First-principles data

When P on O's site in ZrSiO4 [I41/amd] is calculated with HSE06, the distance from the P atom to its nearest neighbour, O (charge +7) is 1.50 Å, the displacement of the P atom from the lattice site (charge +7) is 1.66 Å, the distance from the P atom to its nearest neighbour, O (charge +5) is 1.54 Å, the displacement of the P atom from the lattice site (charge +5) is 1.54 Å, the distance from the P atom to its nearest neighbour, O (charge +3) is 1.65 Å and the displacement of the P atom from the lattice site (charge +3) is 1.27 Å.
We ran HSE06 on Sb incorporated on the Al sublattice in ordered Ga₀.₇₅Al₀.₂₅P [P4̄3m, #215] (chemically ordered alloy) and found that its highest stable charge is 2 e and its lowest stable charge is 0.00 e.
When Al(C₂H₅)₃ on Al/Co-terminated CoAl(110) in the presence of preadsorbed C₂H₅ (4.4 × 10¹⁴ cm⁻²) (surface cell area 0.91 nm²) is calculated with RPBE//rev-vdW-DF2 (remark: the same calculation in rev-vdW-DF2 missed its lab check on clean surfaces; an adsorbed state may be short-lived; it may split as it lands), the adsorption energy (negative if bound) is 0.48 eV.
We ran DD-r²SCAN on S incorporated on the O sublattice in monoclinic Ga₂O₃ (O site, CN = 3 (Ga), d_avg = 1.91 Å, M = 1 μB (q = +1), 0 μB (q = 0)) (remark: one charge is never the lowest (negative U)) and found that its mass-weighted displacement ΔQ between the charge states (+1/0) is 2.86 amu^½ Å and its largest displacement of an atom between the charge states (+1/0) is 0.23 Å.
When As incorporated on the Si sublattice adjacent to Hf incorporated on the Si sublattice in alpha-quartz SiO₂ [P3₂21, #154] (charge 0, spin 1/2, about C1 symmetry, nucleus: O with 1 Si at 1.62 Å and 1 As at 1.79 Å, 1.79 Å from the atom with the most spin) is calculated with PBEsol on HSE06 geometries (remark: this charge is never the stable one), the isotropic ¹⁷O hyperfine coupling a is -122 MHz, the axial ¹⁷O hyperfine coupling b (A∥ = a + 2b) is -30.2 MHz, the quadrupole coupling eQVzz/h of ¹⁷O is -6.09 MHz and the net spin on the atom (in its Voronoi cell) is 0.184 electrons.
When aqueous Cd-Te scission with HF as the etching species (Cd(OH)(H₂O)₂-TeH cluster for CdTe) (3 added explicit waters, c(etchant) = 1 mol/L, via initial addition of the new group to the metal) is calculated with ωB97M-V/SMD//B3LYP-D4 (remark: this method missed its lab check; a structure keeps a stray imaginary mode; includes the metal's uptake of water; the metal may hold too few waters), the electronic energy of the reactant complex relative to the separated reactants is -120.6 kJ/mol, the electronic energy of the first transition state relative to the separated reactants (Cd-F forms) is -103.4 kJ/mol, the electronic energy of the intermediate relative to the separated reactants (with the bond whole and a new group other than water on the metal) is -116.1 kJ/mol, the electronic energy of the second transition state relative to the separated reactants (Cd-O forms and Cd-Te breaks) is -47.1 kJ/mol and the electronic energy of the product complex relative to the separated reactants is -54.5 kJ/mol.
We ran r²SCAN+rVV10 on SiH3(NiPr2) adsorbed on Si(110), with one H on each top Si atom (coverage 0.80 per nm², intact) and found that its shortest nonbonded distance from adsorbate Si to surface H is 3.08 Å.
We ran harmonic transition-state theory on optB88-vdW//rev-vdW-DF2 on SiBrCl_ad → SiCl_ad + Br_ad on the (010) facet of ScSi terminated by both Sc and Si (axis lengths c < a < b) (remark: the same calculation in rev-vdW-DF2 missed its lab check on barriers; a bond is so stretched that an adsorbate may be little more than its pieces; the saddle is mainly another motion than the bond's breaking) and found that its log10 of the backward rate constant in s⁻¹ (300 °C, per site at unit coverages) is 1.4.
We ran rev-vdW-DF2 on an ordered monolayer of the alcohol C10H5F17O (R-OH → RO* + H*, R = 1H,1H,2H,2H-perfluorodecyl, H* on a surface anion) on adsorbate-free GaN(101̄0) (grafting density 2.43 molecules/nm², 2 per simulation cell) (remark: this kind of calculation missed its lab check) and found that its monolayer thickness (from the uncoated surface's top atom to the molecules', not counting H) is 10.2 Å.
We ran rev-vdW-DF2 on r²SCAN+rVV10 geometries on the reaction Si-C + CH3OH → Si-OCH3 + H-C of one molecule with one Si-C bond in Si₂₈B₂₄N₅₄C₈H₁₀ model of amorphous SiBCN with 8 at.% hydrogen (scission of one 1.93 Å bond chosen for its low-lying transition state, with 3 N and 1 C around the attacked silicon and 2 B and 2 Si around the leaving carbon, whose other bonds lie 95°, 112° and 129° from it) (remark: not checked against measurements; the glass is a bond-switching model; this glass's gap and easiest reactions may be those of defects) and found that its energy of the molecule beside the bond before it reacts (relative to the free gas and the empty glass) is -0.16 eV.
We ran r²SCAN+rVV10//rev-vdW-DF2 on MeCp adsorbed on Rh(100) (remark: the same calculation in rev-vdW-DF2 missed its lab check) and found that its formation energy (against CH4(g) and H2(g)) is 4.04 eV.
When Ge incorporated on the Zr sublattice adjacent to Hf incorporated on the Zr sublattice in monoclinic ZrO₂ (charge +1, spin 1/2, about C1 symmetry, nucleus: O with 1 Hf at 2.13 Å and 2 Zr at 2.21 to 2.22 Å, with the most spin) is calculated with HSE06, the isotropic ¹⁷O hyperfine coupling a is -50.2 MHz, the axial ¹⁷O hyperfine coupling b (A∥ = a + 2b) is -119 MHz, the quadrupole coupling eQVzz/h of ¹⁷O is -12.6 MHz, the field-gradient asymmetry η is 0.07, the net spin on the atom (in its Voronoi cell) is 0.767 electrons and the net s spin on the atom (in its PAW sphere) is 0.012 electrons.
We ran LDA on polar o-phase ZrO₂ (Pca21, No. 29) with Se at an anion-site fraction of 3.12% (fully relaxed (zero stress), Zr₃₂O₆₂Se₂ supercell, single ferroelectric domain, Voigt axes 1 ∥ long lattice vector and 3 ∥ P counted from fluorite) (remark: not checked against measurements) and found that its elastic constant C44 is 46 GPa, its elastic constant C55 is 89 GPa and its elastic constant C66 is 123 GPa.
We ran r2SCAN on an ordered substitutional alloy with Ge occupying 1/16 of the Cu sites in Cu [Fm3̄m, #225] (Cu₁₅Ge, neutral, Im-3m symmetry) (remark: good to about 1 Å³) and found that its volume change per Ge atom (from the pure host) is 3.5 Å³.
We ran LDA + Kubo-Greenwood on PBEsol geometries on randomly located titanium vacancy defects (V_Ti) in Si3 Ti5 [P6₃/mcm, #193] (orientational average without atomic motion, starting from ferromagnetic order, defects on 10% of titanium positions or 6.2 out of 100 sites in the crystal) (remark: the host has few or slow carriers, so it may be off severalfold; relaxed without spin) and found that its residual resistivity of one spin channel alone (spin parallel to the starting moments) is 490 μΩ cm and its residual resistivity of one spin channel alone (spin antiparallel to the starting moments) is 490 μΩ cm.
When interstitial H near the interface of amorphous SiO2 on β-Ga2O3(010) (0.0 Å into the β-Ga2O3 from interface 2, bonded to 1 O at charge +1, bonded to 1 Ga at charge -1) is calculated with HSE06 (remark: one site in one model; one charge is only metastable; the H stays a proton, with its electrons on the stack's own atoms; this method missed its lab check), the transition level above valence band of β-Ga2O3 (+1/0) is 4.45 eV, the transition level below conduction band of β-Ga2O3 (+1/0) is -0.25 eV, the transition level above valence band of amorphous SiO2 (+1/0) is 4.17 eV, the transition level below conduction band of amorphous SiO2 (+1/0) is 3.30 eV, the transition level above valence band of β-Ga2O3 (0/-1) is 4.28 eV and the transition level below conduction band of β-Ga2O3 (0/-1) is -0.08 eV.